r2SCAN+U predicts that CoPO<sub>4</sub> (space group P3<sub>1</sub>21) has a calculated E<sub>gap</sub> of 1.48 eV.
r2SCAN gives Rb<sub>2</sub>CuP<sub>3</sub>S<sub>9</sub> (space group Cc) a calculated E<sub>g</sub>^dir of 2.41 eV.
PBE predicts that Ag<sub>2</sub>F<sub>9</sub> (space group P2/m) has a heat of formation of -0.69 eV atom⁻¹.
r2SCAN gives KBaAl2Si2 (space group P-3m1) a heat of formation of -0.28 eV atom⁻¹.
r2SCAN gives KBaBiHfO<sub>6</sub> (space group F-43m) a heat of formation of -2.47 eV atom⁻¹.
r2SCANh predicts that CaCuN (space group P4<sub>2</sub>/mmc) has a volume per atom of 15.1 A^3/atom.
r2SCAN predicts that TaFe2Ru (space group F-43m) has a density of 11.88 g/cc, a formation energy with respect to competing phases of 66 meV per atom, a cohesive energy of 6.04 eV atom⁻¹ and an electronic density of states at the Fermi level N(E<sub>F</sub>) of 0.28 per eV per atom.
PBEsol+DMFT at 600 K predicts that Cs<sub>2</sub>CrSe<sub>2</sub> (space group Ibam) (double counting: following, kelvin: 600) has a minimum of the magnetic-ion character at the VBM and at the CBM (DMFT, 0 if gapless or if the gap is set by a wide band) of 0.0 %.